{"compound": "a-InGaZnO4", "system": "Ga atom (bonded to 5 O; 3.69 Å from the defect) at an O vacancy (charge 0; the missing O was bonded to 3 In and 1 Ga; nearest metals In at 1.5 Å, In at 2.1 Å, Ga at 2.5 Å, In at 2.8 Å and Ga at 3.5 Å)", "method": "LAK on r2SCAN geometries", "remark": "such values missed their lab check; a learned potential made the glass", "⁷¹Ga quadrupolar coupling constant C_Q [MHz]": -16.7}
{"compound": "a-Ga2O3", "system": "Ga atom (with a share of the trapped electrons; neighbours O at 1.88, 1.91 and 1.95 Å; nearest metal Ga at 2.44 Å; 3.81 Å from the defect) at interstitial H (charge -1; as a hydroxyl; nearest metals Ga at 2.4 Å, Ga at 2.5 Å, Ga at 2.5 Å, Ga at 2.6 Å and Ga at 2.7 Å)", "method": "HSE06 on r2SCAN geometries", "remark": "such values missed their lab check; a learned potential made the glass; metals trap two of the electrons, and in HSE06 such forms are almost never as stable as charge +1; includes a lasting rearrangement of the glass; the sign means little, as η is near 1", "⁷¹Ga quadrupolar coupling constant C_Q [MHz]": 20.1, "asymmetry parameter of the nuclear quadrupole interaction": 0.95}
{"compound": "amorphous ternary oxide containing gallium and zinc in a mole ratio of 5 to 1", "system": "Ga atom (bonded to 4 O; 3.81 Å from the defect) at interstitial H (charge -1; as a hydroxyl; nearest metals Zn at 2.4 Å, Ga at 2.4 Å, Ga at 2.9 Å, Ga at 3.1 Å and Ga at 3.6 Å)", "method": "LAK on r2SCAN geometries", "remark": "such values missed their lab check; a learned potential made the glass; metals trap two of the electrons, and in HSE06 such forms are almost never as stable as charge +1; includes a lasting rearrangement of the glass", "⁷¹Ga quadrupolar coupling constant C_Q [MHz]": 31.8}
{"compound": "amorphous In-Ga-Zn-O (In:Ga:Zn = 1:4:1)", "system": "Ga atom (neighbours O at 1.88, 1.95, 1.96 and 2.21 Å; H at 1.53 Å; nearest metal Ga at 3.05 Å; 1.53 Å from the defect) at an O vacancy holding two H (charge 0; as two H on metals; the missing O was bonded to 1 In and 2 Ga; nearest metals Ga at 2.1 Å, Ga at 2.4 Å, In at 2.5 Å, Ga at 2.9 Å and Ga at 3.3 Å)", "method": "DFT (r2SCAN)", "remark": "such values missed their lab check; a learned potential made the glass", "⁷¹Ga quadrupolar coupling constant C_Q [MHz]": -28.6, "asymmetry parameter of the nuclear quadrupole interaction": 0.59}
{"compound": "amorphous In-Ga-Zn-O (In:Ga:Zn = 2:1:1)", "system": "Ga atom (bonded to 4 O; 3.01 Å from the defect) at an O vacancy holding two H (charge +2; as one H on metal and a hydroxyl; the missing O was bonded to 1 In, 1 Ga and 1 Zn; nearest metals Ga at 1.8 Å, Zn at 2.1 Å, In at 2.1 Å, Ga at 3.0 Å and Zn at 3.6 Å)", "method": "HSE06 on r2SCAN geometries", "remark": "such values missed their lab check; a learned potential made the glass; includes a lasting rearrangement of the glass", "⁷¹Ga quadrupolar coupling constant C_Q [MHz]": 25.5}
{"compound": "amorphous ternary oxide containing gallium and zinc in a mole ratio of 1 to 5", "system": "Ga atom (bonded to 4 O; 3.26 Å from the defect) at an O vacancy (charge 0; the missing O was bonded to 1 Ga and 2 Zn; nearest metals Ga at 1.6 Å, Zn at 1.6 Å, Zn at 1.7 Å, Zn at 3.2 Å and Ga at 3.3 Å)", "method": "HSE06 on r2SCAN geometries", "remark": "such values missed their lab check; a learned potential made the glass", "⁷¹Ga quadrupolar coupling constant C_Q [MHz]": 27.3}
{"compound": "amorphous In-Ga oxide (In:Ga = 1:1)", "system": "Ga atom (bonded to 6 O; 3.25 Å from the defect) at an O vacancy holding two H (charge 0; as two H on metals; the missing O was bonded to 1 In and 2 Ga; nearest metals Ga at 1.8 Å, In at 2.1 Å, Ga at 2.9 Å, Ga at 3.0 Å and Ga at 3.3 Å)", "method": "HSE06 on r2SCAN geometries", "remark": "such values missed their lab check; a learned potential made the glass; includes a lasting rearrangement of the glass", "⁷¹Ga quadrupolar coupling constant C_Q [MHz]": -12.3}
{"compound": "amorphous In-Ga-Zn oxide (In:Ga:Zn = 1:3:2)", "system": "Ga atom (bonded to 4 O at 1.80 to 1.88 Å), defect-free, quenched sample 1", "method": "HSE06 on r2SCAN geometries", "remark": "such values missed their lab check; a learned potential made the glass", "⁷¹Ga quadrupolar coupling constant C_Q [MHz]": 23.8}
{"compound": "amorphous Ga-Zn oxide (Ga:Zn = 1:2)", "system": "Ga atom (bonded to 4 O; 3.58 Å from the defect) at interstitial H (charge +1; as a hydroxyl; nearest metals Ga at 2.4 Å, Zn at 2.5 Å, Zn at 2.6 Å, Ga at 2.8 Å and Zn at 3.1 Å)", "method": "HSE06 on r2SCAN geometries", "remark": "such values missed their lab check; a learned potential made the glass", "⁷¹Ga quadrupolar coupling constant C_Q [MHz]": -11.1}
{"compound": "amorphous ternary oxide containing indium and gallium in a mole ratio of 3 to 1", "system": "Ga atom (bonded to 4 O; 2.86 Å from the defect) at an O vacancy (charge +2; the missing O was bonded to 2 In and 1 Ga; nearest metals In at 2.5 Å, In at 2.6 Å, Ga at 2.9 Å, Ga at 3.1 Å and In at 3.5 Å)", "method": "LAK on r2SCAN geometries", "remark": "such values missed their lab check; a learned potential made the glass", "⁷¹Ga quadrupolar coupling constant C_Q [MHz]": -9.1}
{"compound": "amorphous In-Ga-Zn oxide (In:Ga:Zn = 3:1:1)", "system": "Ga atom (bonded to 4 O; 3.59 Å from the defect) at an O vacancy (charge 0; the missing O was bonded to 2 In and 2 Zn; nearest metals In at 1.7 Å, Zn at 2.1 Å, In at 2.2 Å, Zn at 2.6 Å and Ga at 3.2 Å)", "method": "LAK on r2SCAN geometries", "remark": "such values missed their lab check; a learned potential made the glass", "⁷¹Ga quadrupolar coupling constant C_Q [MHz]": 12.2}